Calculated properties

revM11 run on CaZrPb₂O₆ (F-43m), lattice fixed to that of CaTiPb₂O₆ finished: onset of strong absorption (10 per μm) = 10.32 eV, reflectance at 589 nm = 8.487 %, refractive index at 589 nm = 1.822, extinction coefficient at 589 nm = 0.000, refractive index at 193 nm = 1.965, extinction coefficient at 193 nm = 0.000
r²SCAN run on La₃FeO₆ (Cmc2₁) finished: onset of strong absorption (10 per μm) = 3.576 eV, reflectance at 589 nm = 13.80 %, refractive index at 589 nm = 2.182, extinction coefficient at 589 nm = 0.000, refractive index at 193 nm = 2.349, extinction coefficient at 193 nm = 0.995
HSE06 run on Pb₆S₂SeTe₃ (C2/m), (001) biaxial strain, ε = +1.5% finished: onset of strong absorption (10 per μm) = 1.774 eV, reflectance at 589 nm = 53.07 %, extinction coefficient at 589 nm = 1.382, refractive index at 193 nm = 0.855, extinction coefficient at 193 nm = 1.440
B1WC run on SrAsH (R3m), +0.75% biaxial strain in the (0001) plane finished: onset of strong absorption (10 per μm) = 2.698 eV, reflectance at 589 nm = 21.79 %, refractive index at 589 nm = 2.751, extinction coefficient at 589 nm = 0.000, refractive index at 193 nm = 2.351, extinction coefficient at 193 nm = 1.527